Q: What does PBE give for AgCuAl (#44) (+3% axial strain in the [001] direction)?
A: The maximum distance from Cu to its first-shell neighbors is 3.291 Å and the mean ε_trans is -1.215 %.

Task: estimate the PBE result for GeHgSTe (P4/mmm).
Answer: mean atomic volume 25 Å^3/atom

Q: What does LDA give for cubic perovskite AgTaO3 ((001) biaxial strain, ε = +1.5%) (remark: doubtful)?
A: The hole conductivity effective mass (directional harmonic mean) is 1.570 m₀.

Task: estimate the PBEsol result for ordered Ba0.5Ca0.5ZrO3 (#225).
Answer: frequency of the lowest Γ-point optical mode (negative values denote imaginary frequencies) -195.5 cm^-1